When Sr3Si2C12 [P-6m2] is calculated with r2SCAN, the magnetic moment is 0.00 μB per atom.
When CsHf4O7N [P42/m] is calculated with r2SCAN, the volume is 14.6 Å3/atom.
We ran r2SCAN+D4 on chalcostibite CuSbS2 [Pnma] and found that its exfoliation energy is 42.8 meV/Å² and its E_exf (no vdW term) is 26.2 meV/Å².
When Ag15InAl16Se24S8 [P1] is calculated with r2SCANh, the density is 4.70 g/cc and the energy above the convex hull of competing phases is 25 meV per atom.
When Mo2AlC MAX phase [P63/mmc] is calculated with r2SCAN, the density is 7.26 g/cc, the energy above the convex hull of competing phases is 65 meV per atom, the energy of cohesion is 5.79 eV atom⁻¹ and the total DOS at the Fermi energy is 0.43 per eV per atom.
When PbGeClF3 [P213] is calculated with r2SCAN+rVV10, the enthalpy of formation is -2.15 eV atom⁻¹.
When the (001) surface plane of CaMgSnS4 [Pmc21] is calculated with r2SCAN+rVV10 (remark: may be polar), the surface energy γ is 0.79 J m-2.
When As2S3 (arsenic trisulfide) [Ia-3] is calculated with r2SCAN+rVV10, without spin-orbit coupling, over all directions, the average electron effective mass is 0.87 m_0.